Computed values

Q: What does GGA-PBEsol give for HgCd₂Mg₂SeTe₄ [Cm]?
A: The enthalpy of formation is -0.54 eV atom⁻¹.

Q: What does r2SCAN-L give for Pd₂CaPSb [I4mm]?
A: The N(E) within ~0.2 eV of E_F is 0.392 states/eV per atom.

Q: What does vdW-DF3-opt1 give for FeSi₂ [P4/mmm] (+1% axial strain in the [001] direction)?
A: The softest optical mode frequency at q = 0 (negative if unstable) is 223.0 1/cm.

Task: estimate the GFN1-xTB (tight binding) result for B4N2AsP [Pm] (at 4.5 GPa).
Answer: computed smallest direct gap 1.723 eV